DFT results

C8H6CdClN3O3S (P21) / r2SCAN+rVV10 and r2SCAN / position of the strongest infrared absorption band 1174 cm⁻¹ / integrated intensity of the strongest infrared absorption band 729 km/mol / sum of IR intensities 4557 km/mol / maximum polar-mode LO frequency ωLO 3219 cm⁻¹
corundum-type Mg4Nb2O9 / r²SCAN / position of the strongest infrared absorption band 612 cm⁻¹ / integrated intensity of the strongest infrared absorption band 2975 km/mol / sum of IR intensities 13654 km/mol / maximum polar-mode LO frequency ωLO 809 cm⁻¹
BaMg2Bi2 (No. 164) / r2SCAN+rVV10 and r2SCAN / position of the strongest infrared absorption band 193 cm⁻¹ / integrated intensity of the strongest infrared absorption band 674 km/mol / sum of IR intensities 1132 km/mol / maximum polar-mode LO frequency ωLO 246 cm⁻¹
WO3 (P21/c) / r²SCAN / position of the strongest infrared absorption band 107 cm⁻¹ / integrated intensity of the strongest infrared absorption band 2184 km/mol / sum of IR intensities 9394 km/mol / maximum polar-mode LO frequency ωLO 1018 cm⁻¹
AgGaO2 (Pna21) / r²SCAN / position of the strongest infrared absorption band 679 cm⁻¹ / integrated intensity of the strongest infrared absorption band 267 km/mol / sum of IR intensities 2080 km/mol / maximum polar-mode LO frequency ωLO 762 cm⁻¹
NaZr2(PO4)3 (R-3c) / r²SCAN / position of the strongest infrared absorption band 1007 cm⁻¹ / integrated intensity of the strongest infrared absorption band 7087 km/mol / sum of IR intensities 20667 km/mol / maximum polar-mode LO frequency ωLO 1239 cm⁻¹
indium oxide hydroxide (No. 31) / r²SCAN / position of the strongest infrared absorption band 2665 cm⁻¹ / integrated intensity of the strongest infrared absorption band 2468 km/mol / sum of IR intensities 5266 km/mol / maximum polar-mode LO frequency ωLO 2818 cm⁻¹
ZnMnTeO6 (P-31c) / r2SCAN+U and HSE06 / position of the strongest infrared absorption band 504 cm⁻¹ / integrated intensity of the strongest infrared absorption band 3001 km/mol / sum of IR intensities 6857 km/mol / maximum polar-mode LO frequency ωLO 743 cm⁻¹